DFT results

LDA gives a 5-layer stack of WSe2 in AbA CaC AbA BaB AcA stacking (sites labeled bottom to top, uppercase for anions and lowercase for cations) (remark: not checked against measurements) a valence band edge referenced to the upper vacuum level of -5.140 eV and a vacuum-aligned CBM (top-side vacuum reference) of -4.180 eV. r2SCAN+rVV10 predicts that a 4-layer stack of BN in Ab Bc Cb Ac stacking (sites labeled bottom to top, uppercase for anions and lowercase for cations) (remark: not checked against measurements) has a VB edge position at K relative to E_vac on the upper side of -6.093 eV, a layer-resolved VBM weight (layer 1, numbered bottom to top) of 50 %, a layer-resolved VBM weight (layer 2, numbered bottom to top) of 0.00 %, a layer-resolved VBM weight (layer 3, numbered bottom to top) of 0.00 %, a layer-resolved VBM weight (layer 4, numbered bottom to top) of 50 % and an E_CBM at M w.r.t. the vacuum above the top surface of -1.341 eV. optB86b-vdW predicts that 5L-MoS2 in the AbA BcB AbA BaB AcA configuration (sites labeled bottom to top, uppercase for anions and lowercase for cations) (remark: not checked against measurements) has a valence band edge referenced to the upper vacuum level of -5.543 eV and a vacuum-aligned CBM (top-side vacuum reference) of -4.571 eV. HSE06 on r2SCAN+rVV10 geometries predicts that a 4-layer MoSe2 system with the bottom-to-top layer order AbA, CaC, AbA, BcB (sites labeled bottom to top, uppercase for anions and lowercase for cations) (remark: not checked against measurements) has a VBM at Γ relative to the vacuum level above of -5.500 eV, a layer-resolved VBM weight (layer 1, numbered bottom to top) of 7 %, a layer-resolved VBM weight (layer 2, numbered bottom to top) of 31 %, a layer-resolved VBM weight (layer 3, numbered bottom to top) of 46 %, a layer-resolved VBM weight (layer 4, numbered bottom to top) of 16 % and a vacuum-aligned CBM at fractional position 0.56 along Γ→K (top-side vacuum reference) of -3.952 eV.